Within transition-state theory with Eckart tunneling on r²SCAN-D4//ωB97X-D3(BJ), the vapor-phase conversion of TiI4 and SiCl4 into TiClI3 and SiCl3I by exchange of ligands (remark: not checked against measurements) is found to have a log10 of the rate constant in cm³ molecule⁻¹ s⁻¹ (100 °C, high-pressure limit) of -32.9, a log10 of the rate constant in cm³ molecule⁻¹ s⁻¹ (200 °C, high-pressure limit) of -29.0, a log10 of the rate constant in cm³ molecule⁻¹ s⁻¹ (300 °C, high-pressure limit) of -26.5 and a log10 of the rate constant in cm³ molecule⁻¹ s⁻¹ (400 °C, high-pressure limit) of -24.7.

the abstraction RhCl(CO)2(g) + SiH3(g) → Rh(CO)2(g) + SiH3Cl(g) was studied in transition-state theory with Eckart tunneling on ωB97M-V//ωB97X-D3(BJ) (remark: not checked against measurements; in ωB97M-V at 300 °C it's limited by collisions, so only an upper bound; overstated, as the saddle lies below the reactants), where its log10 of the rate constant in cm³ molecule⁻¹ s⁻¹ (100 °C, high-pressure limit) equals -9.4, its log10 of the rate constant in cm³ molecule⁻¹ s⁻¹ (200 °C, high-pressure limit) equals -9.3, its log10 of the rate constant in cm³ molecule⁻¹ s⁻¹ (300 °C, high-pressure limit) equals -9.3 and its log10 of the rate constant in cm³ molecule⁻¹ s⁻¹ (400 °C, high-pressure limit) equals -9.2.

Within transition-state theory with Eckart tunneling on ωB97M-V//ωB97X-D3(BJ), gas-phase H2 activation by RuCl4 through oxidative addition to yield RuH2Cl4 (remark: this method missed its lab check on rates; a ground state's spin is unsure; spin-contaminated; part of the path wasn't followed, so the barrier may be higher; a far lower saddle may exist; may be far slower at low pressure) is found to have a log10 of the rate constant in cm³ molecule⁻¹ s⁻¹ (100 °C, high-pressure limit) of -28.3, a log10 of the rate constant in cm³ molecule⁻¹ s⁻¹ (200 °C, high-pressure limit) of -24.7, a log10 of the rate constant in cm³ molecule⁻¹ s⁻¹ (300 °C, high-pressure limit) of -22.3 and a log10 of the rate constant in cm³ molecule⁻¹ s⁻¹ (400 °C, high-pressure limit) of -20.6.

Within transition-state theory with Eckart tunneling on ωB97M-V//ωB97X-D3(BJ), the reaction BCl3(g) + Si2H6(g) → BCl2SiH3(g) + SiH3Cl(g) (remark: not checked against measurements) is found to have a log10 of the rate constant in cm³ molecule⁻¹ s⁻¹ (100 °C, high-pressure limit) of -36.1, a log10 of the rate constant in cm³ molecule⁻¹ s⁻¹ (200 °C, high-pressure limit) of -31.5, a log10 of the rate constant in cm³ molecule⁻¹ s⁻¹ (300 °C, high-pressure limit) of -28.5 and a log10 of the rate constant in cm³ molecule⁻¹ s⁻¹ (400 °C, high-pressure limit) of -26.4.

the gas-phase addition Nb((CH3)3CN)(N(CH3)2)3 + SiH4 → NbH(SiH3NC(CH3)3)(N(CH3)2)3 was studied in transition-state theory with Eckart tunneling on PBE0-D3(BJ)//ωB97X-D3(BJ) (remark: not checked against measurements; may be far slower at low pressure), where its log10 of the rate constant in cm³ molecule⁻¹ s⁻¹ (100 °C, high-pressure limit) equals -21.7, its log10 of the rate constant in cm³ molecule⁻¹ s⁻¹ (200 °C, high-pressure limit) equals -20.1, its log10 of the rate constant in cm³ molecule⁻¹ s⁻¹ (300 °C, high-pressure limit) equals -19.1 and its log10 of the rate constant in cm³ molecule⁻¹ s⁻¹ (400 °C, high-pressure limit) equals -18.3.

Within transition-state theory with Eckart tunneling on PW6B95-D3(BJ)//ωB97X-D3(BJ), the gas-phase reaction Si(CH3)3(OCH3) + cyclo[CH2SiH2CH2SiH2] → Si(CH3)3(CH2SiH2CH2SiH2OCH3) (second reactant: a molecular model of a carbosilane ring of two Si; surface modeled: a low-k organosilicate) (remark: not checked against measurements) is found to have a log10 of the rate constant in cm³ molecule⁻¹ s⁻¹ (100 °C, high-pressure limit) of -38.6, a log10 of the rate constant in cm³ molecule⁻¹ s⁻¹ (200 °C, high-pressure limit) of -33.9, a log10 of the rate constant in cm³ molecule⁻¹ s⁻¹ (300 °C, high-pressure limit) of -30.8 and a log10 of the rate constant in cm³ molecule⁻¹ s⁻¹ (400 °C, high-pressure limit) of -28.6.

Within transition-state theory with Eckart tunneling on PBE0-D3(BJ)//ωB97X-D3(BJ), Ni(CH2CHCH2)2 + CH3OH → Ni(CH2CHCH2)(CH3O) + CH3CHCH2 (gas-phase protonolysis) (remark: the same calculation in ωB97M-V missed its lab check on rates; part of the path wasn't followed, so the barrier may be higher) is found to have a log10 of the rate constant in cm³ molecule⁻¹ s⁻¹ (100 °C, high-pressure limit) of -20.2, a log10 of the rate constant in cm³ molecule⁻¹ s⁻¹ (200 °C, high-pressure limit) of -18.9, a log10 of the rate constant in cm³ molecule⁻¹ s⁻¹ (300 °C, high-pressure limit) of -18.0 and a log10 of the rate constant in cm³ molecule⁻¹ s⁻¹ (400 °C, high-pressure limit) of -17.4.

TiCl4 + CH3OH → Ti(CH3O)Cl3 + HCl (gas-phase protonolysis) was studied in transition-state theory with Eckart tunneling on PW6B95-D3(BJ)//ωB97X-D3(BJ) (remark: the same calculation in ωB97M-V missed its lab check on rates), where its log10 of the rate constant in cm³ molecule⁻¹ s⁻¹ (100 °C, high-pressure limit) equals -16.7, its log10 of the rate constant in cm³ molecule⁻¹ s⁻¹ (200 °C, high-pressure limit) equals -16.0, its log10 of the rate constant in cm³ molecule⁻¹ s⁻¹ (300 °C, high-pressure limit) equals -15.5 and its log10 of the rate constant in cm³ molecule⁻¹ s⁻¹ (400 °C, high-pressure limit) equals -15.2.

the abstraction InCl3(g) + CH3(g) → InCl2(g) + CH3Cl(g) was studied in transition-state theory with Eckart tunneling on PW6B95-D3(BJ)//ωB97X-D3(BJ), where its log10 of the rate constant in cm³ molecule⁻¹ s⁻¹ (100 °C, high-pressure limit) equals -16.9, its log10 of the rate constant in cm³ molecule⁻¹ s⁻¹ (200 °C, high-pressure limit) equals -15.8, its log10 of the rate constant in cm³ molecule⁻¹ s⁻¹ (300 °C, high-pressure limit) equals -15.1 and its log10 of the rate constant in cm³ molecule⁻¹ s⁻¹ (400 °C, high-pressure limit) equals -14.5.

the gas-phase abstraction MoOCl4 + CH3 → MoOCl3 + CH3Cl was studied in transition-state theory with Eckart tunneling on PBE0-D3(BJ)//ωB97X-D3(BJ) (remark: not checked against measurements; overstated, as the saddle lies below the reactants), where its log10 of the rate constant in cm³ molecule⁻¹ s⁻¹ (100 °C, high-pressure limit) equals -10.1, its log10 of the rate constant in cm³ molecule⁻¹ s⁻¹ (200 °C, high-pressure limit) equals -10.4, its log10 of the rate constant in cm³ molecule⁻¹ s⁻¹ (300 °C, high-pressure limit) equals -10.5 and its log10 of the rate constant in cm³ molecule⁻¹ s⁻¹ (400 °C, high-pressure limit) equals -10.6.

Within transition-state theory with Eckart tunneling on PW6B95-D3(BJ)//ωB97X-D3(BJ), the gas-phase reaction HfCl4 + Si(NH2)4 → Hf(NHSi(NH2)3)Cl3 + HCl (second reactant: a molecular model of an amino group; surface modeled: silicon nitride) (remark: not checked against measurements; the pair has a much lower bound form, so the molecule may stay on the site instead; another of the model's groups binds in the highest saddle, which may lie too low; overstated, as the saddle lies below the reactants; the pair may be trapped as a complex) is found to have a log10 of the rate constant in cm³ molecule⁻¹ s⁻¹ (100 °C, high-pressure limit) of -13.2, a log10 of the rate constant in cm³ molecule⁻¹ s⁻¹ (200 °C, high-pressure limit) of -13.6, a log10 of the rate constant in cm³ molecule⁻¹ s⁻¹ (300 °C, high-pressure limit) of -13.9 and a log10 of the rate constant in cm³ molecule⁻¹ s⁻¹ (400 °C, high-pressure limit) of -14.0.

Within transition-state theory with Eckart tunneling on PW6B95-D3(BJ)//ωB97X-D3(BJ), the gas-phase reaction HfCpCl3 + Si(OH)3(Si(OH)3) → Hf(Si(OH)3)CpCl2 + SiCl(OH)3 (second reactant: a molecular model of an oxygen vacancy, which is an Si-Si bond; surface modeled: silica) (remark: not checked against measurements; another of the model's groups binds in the highest saddle, which may lie too low; a far lower saddle may exist) is found to have a log10 of the rate constant in cm³ molecule⁻¹ s⁻¹ (100 °C, high-pressure limit) of -23.8, a log10 of the rate constant in cm³ molecule⁻¹ s⁻¹ (200 °C, high-pressure limit) of -22.8, a log10 of the rate constant in cm³ molecule⁻¹ s⁻¹ (300 °C, high-pressure limit) of -22.1 and a log10 of the rate constant in cm³ molecule⁻¹ s⁻¹ (400 °C, high-pressure limit) of -21.6.

the gas-phase reaction CH3C(O)OH + Si(NH2)4 → NH3 + Si(NH2)3(OC(O)(CH3)) (second reactant: a molecular model of an amino group; surface modeled: silicon nitride) was studied in transition-state theory with Eckart tunneling on PBE0-D3(BJ)//ωB97X-D3(BJ) (remark: not checked against measurements; overstated, as the saddle lies below the reactants), where its log10 of the rate constant in cm³ molecule⁻¹ s⁻¹ (100 °C, high-pressure limit) equals -11.8, its log10 of the rate constant in cm³ molecule⁻¹ s⁻¹ (200 °C, high-pressure limit) equals -12.5, its log10 of the rate constant in cm³ molecule⁻¹ s⁻¹ (300 °C, high-pressure limit) equals -12.9 and its log10 of the rate constant in cm³ molecule⁻¹ s⁻¹ (400 °C, high-pressure limit) equals -13.2.

the gas-phase abstraction TiCpCl3 + SiH3 → TiCpCl2 + SiH3Cl was studied in transition-state theory with Eckart tunneling on PBE0-D3(BJ)//ωB97X-D3(BJ) (remark: not checked against measurements; overstated, as the saddle lies below the reactants), where its log10 of the rate constant in cm³ molecule⁻¹ s⁻¹ (100 °C, high-pressure limit) equals -13.2, its log10 of the rate constant in cm³ molecule⁻¹ s⁻¹ (200 °C, high-pressure limit) equals -13.4, its log10 of the rate constant in cm³ molecule⁻¹ s⁻¹ (300 °C, high-pressure limit) equals -13.5 and its log10 of the rate constant in cm³ molecule⁻¹ s⁻¹ (400 °C, high-pressure limit) equals -13.6.

the gas-phase reaction MoO2Br2 + Si(OSiH3)3 → MoO2Br + SiBr(OSiH3)3 (second reactant: a molecular model of an E′ centre, which is a threefold Si with an unpaired electron; surface modeled: silica) was studied in transition-state theory with Eckart tunneling on PBE0-D3(BJ)//ωB97X-D3(BJ) (remark: not checked against measurements; the pair has a much lower bound form, so the molecule may stay on the site instead; part of the path wasn't followed, so the barrier may be higher; overstated, as the saddle lies below the reactants; another path may be far faster), where its log10 of the rate constant in cm³ molecule⁻¹ s⁻¹ (100 °C, high-pressure limit) equals -13.6, its log10 of the rate constant in cm³ molecule⁻¹ s⁻¹ (200 °C, high-pressure limit) equals -14.2, its log10 of the rate constant in cm³ molecule⁻¹ s⁻¹ (300 °C, high-pressure limit) equals -14.6 and its log10 of the rate constant in cm³ molecule⁻¹ s⁻¹ (400 °C, high-pressure limit) equals -14.8.

the ligand-exchange reaction Si(CH3)3(N(CH3)2) + AlH3 → SiH(CH3)2(N(CH3)2) + AlH2(CH3) in the gas phase was studied in transition-state theory with Eckart tunneling on CCSD(T)//ωB97X-D3(BJ) (remark: not checked against measurements), where its log10 of the rate constant in cm³ molecule⁻¹ s⁻¹ (100 °C, high-pressure limit) equals -26.1, its log10 of the rate constant in cm³ molecule⁻¹ s⁻¹ (200 °C, high-pressure limit) equals -23.8, its log10 of the rate constant in cm³ molecule⁻¹ s⁻¹ (300 °C, high-pressure limit) equals -22.3 and its log10 of the rate constant in cm³ molecule⁻¹ s⁻¹ (400 °C, high-pressure limit) equals -21.2.